S at the Σ = 9 (221)[1-10] symmetric tilt grain boundary in fcc Ir, number of solute atoms per unit GB area = 1.13 nm⁻² by r²SCAN (remark: this method missed its lab check) → E_seg at the most stable site (reference: most stable site in bulk Ir, negative = bound) -1.55 eV